{"formula": "CuAu-ordered CuAlS₂", "xc": "r2SCAN", "average second-order on-site IFC of Cu atoms [N/m]": 67, "average second-order on-site IFC of Al atoms [N/m]": 195, "average second-order on-site IFC of S atoms [N/m]": 174}
{"formula": "rhombohedral In₂S₃", "sg": "R3̄c, No. 167", "case": "300 K", "xc": "r2SCAN", "cubic anharmonic force as a percentage of the harmonic force at classical thermal displacements": 18, "percent of heat-carrying phonon scattering due to four-phonon processes": 7, "percentage of lattice thermal conductivity from wave-like tunnelling": 6}
{"formula": "TlP5", "sg": "Pmc21", "xc": "r2SCAN", "theoretical Eg [eV]": 1.4}
{"formula": "trigonal Rb₂W₃O₉(TeO₃)", "sg": "P31c, No. 159", "case": "600 K", "xc": "r2SCAN", "median group velocity of heat-carrying phonons along the direction of lowest thermal conductivity [km s⁻¹]": 1.2, "median lifetime of heat-carrying phonons along the direction of lowest thermal conductivity [ps]": 1.6}